r2SCAN+rVV10//rev-vdW-DF2 predicts that the reaction AlH(CH3)2* → AlH(CH3)* + CH3* on Al/Ni-terminated NiAl(110) precovered with 8.5 CO per nm² (simulation cell of 0.94 nm² in the surface plane) (remark: the same calculation in rev-vdW-DF2 missed its lab check on clean surfaces' barriers; any barrier to entering the layer is left out) has an energy of the transition state relative to the gas-phase reactant of -0.48 eV.
r2SCAN+rVV10//rev-vdW-DF2 predicts that SiH2F2* → SiH2F* + F* on Rh(111) (remark: the same calculation in rev-vdW-DF2 missed its lab check; it probably has a faster way to split; only an estimate, as no saddle converged; the slab's lower magnetic state isn't used; a reactant or product has no intact minimum) has an energy of the transition state relative to the gas-phase reactant of -0.32 eV.
rev-vdW-DF2 predicts that the reaction Ti(CH3)2Cp2* → Ti(cyclo[CCHCHCHCH])(CH3)2(Cp)* + H* on Al-terminated Al3Ti(110) precovered with 2.7 CH3CH(CH2)CH3 per nm² (simulation cell of 1.87 nm² in the surface plane) (remark: this method missed its lab check on clean surfaces' barriers; the barrier may be too high, as the path starts above the reactants' lowest state) has an energy of the transition state relative to the gas-phase reactant of 0.76 eV.
optB88-vdW//rev-vdW-DF2 gives the reaction Ru(EtCp)2* → Ru(cyclo[C(CHCH3)CHCHCHCH])(EtCp)* + H* on Ru(0001) precovered with 7.5 NH per nm² (1.59 nm² cell) (remark: the same calculation in rev-vdW-DF2 missed its lab check on clean surfaces' barriers; any barrier to entering the layer is left out) an energy of the transition state relative to the gas-phase reactant of 0.03 eV.